Formula & Symmetry & Functional & Polycrystalline transverse sound velocity [km s⁻¹] & θD^el [K] \\
\hline
Mg-Ag-Zn-Hg compound Mg2AgZn2Hg & C2/m & PBEsol & 2.174 & 276.1 \\
Ag4Zn2Si2Se3S5 & P1 & PET-OMat-S+D3(BJ) (machine-learned potential) & 1.916 & 230.9 \\